{"compound": "WBe2C2", "space_group": "#194", "method": "r2SCAN+rVV10", "formation energy [eV atom⁻¹]": -0.23}
{"compound": "Cs2LiCoF6", "space_group": "#164", "method": "r2SCAN+rVV10", "formation energy [eV atom⁻¹]": -2.85}
{"compound": "half-Heusler LiMgSb", "method": "hybrid DFT (HSE06)", "formation energy [eV atom⁻¹]": -0.68}
{"compound": "Cr3NiSb4", "space_group": "#42", "method": "DFT (r2SCAN)", "formation energy [eV atom⁻¹]": -0.13}
{"compound": "MnFeB2", "space_group": "#38", "method": "DFT (r2SCAN)", "formation energy [eV atom⁻¹]": -0.39}
{"compound": "Y2NF2", "space_group": "#164", "method": "r2SCAN+rVV10", "formation energy [eV atom⁻¹]": -3.14}
{"compound": "PbSbF5", "space_group": "Cm", "method": "PBE0", "formation energy [eV atom⁻¹]": -2.38}
{"compound": "stannite CuZn2InS4", "space_group": "I-42m", "method": "DFT (r2SCAN)", "formation energy [eV atom⁻¹]": -0.81}
{"compound": "V5MoSi2", "space_group": "#134", "method": "DFT (PBE)", "formation energy [eV atom⁻¹]": -0.47}
{"compound": "scheelite-type bismuth arsenate", "method": "r2SCAN+rVV10", "formation energy [eV atom⁻¹]": -1.50, "expt.": "BiAsO4 (phase not stated): formation enthalpy -795.21 kJ/mol, or -1.3736 eV/atom (298.15 K)"}
{"compound": "Hf(TeO3)F2", "space_group": "#2", "method": "r2SCAN+rVV10", "formation energy [eV atom⁻¹]": -2.78}
{"compound": "Sb4Te3", "space_group": "R-3m", "method": "DFT (PBE)", "formation energy [eV atom⁻¹]": -0.09}
{"compound": "PdPtSi", "space_group": "Pnma", "method": "DFT (r2SCAN)", "formation energy [eV atom⁻¹]": -0.75}
{"compound": "ZrTiS6", "space_group": "Pm", "method": "vdW-DF-cx", "formation energy [eV atom⁻¹]": -1.20}
{"compound": "LiBi4CoO8", "space_group": "#2", "method": "r2SCAN+U", "formation energy [eV atom⁻¹]": -1.38}
{"compound": "LaRh3Si2", "space_group": "#191", "method": "DFT (PBE)", "formation energy [eV atom⁻¹]": -1.02}
{"compound": "O", "space_group": "Fmmm", "method": "r2SCAN+D4", "formation energy [eV atom⁻¹]": -0.07}
{"compound": "AgAuBr4", "space_group": "#15", "method": "rev-vdW-DF2", "formation energy [eV atom⁻¹]": -0.18}
{"compound": "Ti2ClF5", "space_group": "#38", "method": "r2SCAN+rVV10", "formation energy [eV atom⁻¹]": -3.33}
{"compound": "zinc indium sulfide", "space_group": "#74", "method": "DFT (PBE)", "formation energy [eV atom⁻¹]": -0.57}
{"compound": "aluminum vanadate", "space_group": "#181", "system": "nonmagnetic calculation", "method": "DFT (r2SCAN)", "formation energy [eV atom⁻¹]": -2.84}
{"compound": "Ta2NbBr6Cl", "space_group": "I4/mmm", "method": "r2SCAN+rVV10", "formation energy [eV atom⁻¹]": -1.06}
{"compound": "Rb2VCl4", "space_group": "#139", "method": "r2SCAN+rVV10", "formation energy [eV atom⁻¹]": -2.10}
{"compound": "lithium ferrite", "space_group": "#186", "method": "r2SCAN+U", "formation energy [eV atom⁻¹]": -1.76}
{"compound": "CdNiO2", "space_group": "R-3m", "method": "r2SCAN+U", "formation energy [eV atom⁻¹]": -1.21}
{"compound": "parascandolaite (potassium magnesium fluoride)", "method": "DFT (r2SCAN)", "formation energy [eV atom⁻¹]": -3.58}
{"compound": "Li2Ag2Sn", "space_group": "#166", "method": "DFT (r2SCAN)", "formation energy [eV atom⁻¹]": -0.26}
{"compound": "LiNiCrF6", "space_group": "P42nm", "method": "DFT (r2SCAN)", "formation energy [eV atom⁻¹]": -2.86}
{"compound": "MnCoSb", "space_group": "#62", "method": "DFT (r2SCAN)", "formation energy [eV atom⁻¹]": -0.05}
{"compound": "CuMnVO6", "space_group": "#143", "method": "DFT (r2SCAN)", "formation energy [eV atom⁻¹]": -1.72}
{"compound": "Sr3Au2Zn2As4", "space_group": "#164", "method": "DFT (r2SCAN)", "formation energy [eV atom⁻¹]": -0.93}
{"compound": "RbPdCrF6", "space_group": "F-43m", "method": "DFT (PBE)", "formation energy [eV atom⁻¹]": -2.15}